formula & symmetry & system & experiment & theory & remark & ionization potential (IP) [eV] \\
\hline
InAgSeTe & Cc, no. 9 & (010) facet, film thickness 4.4 Å & - & DFT-r2SCAN & - & 5.94 \\
SnGe₃S₂Se₂ & R3m, no. 160 & (112̄0) facet, film thickness 3.9 Å & - & DFT-r2SCAN & - & 5.09 \\
HgS & Pmmn, no. 59 & (100) facet, film thickness 4.2 Å & HgS (phase not stated): ionisation energy 5.9 eV (photoelectric threshold) & DFT-HSE06 & - & 6.41 \\
Ag₂NaAsO₄ & I4̄2m, no. 121 & (100) facet, film thickness 9.9 Å & - & DFT-PBEsol & - & 5.54 \\
BiCuS₂ & Fdd2, no. 43 & (100) facet, film thickness 7.6 Å & - & vdW-DF3-opt1 & - & 4.41 \\
In5AlAs6 & P31m & (10-10) surface, 6.4 Å film & - & DFT (LDA) & - & 5.42 \\
Ge5SSe3Te & R3m & (11-20) surface, 5.9 Å film & - & DFT-r2SCAN & - & 5.31 \\
ordered CdS₀.₈Se₀.₂ & I4̄, no. 82 & (100) facet, film thickness 4.6 Å & - & DFT-r2SCAN & - & 6.28 \\
Sn₂CdS₃ & Imm2, no. 44 & nanosheet, 2-layer slab & - & DFT (LDA) & - & 4.64 \\
Ca₃N₂ & P3̄m1, no. 164 & (101̄1) facet, film thickness 17.8 Å & - & TASK & - & 1.80 \\
HfCu₂S₃ & C2/m, no. 12 & (110) facet, film thickness 7.2 Å & - & DFT-HSE06 & - & 6.08 \\
BiScS₂ & - & slab cut parallel to the (010) plane, thickness ≈ 7 Å, indexed as {11-20} in the underlying hexagonal cell, La substituted for the outermost Sc & - & DFT-HSE06 & doubtful: the cells may differ in a second way, such as a distortion that only some of them made, so their differences needn't come from the stated change & 2.99 \\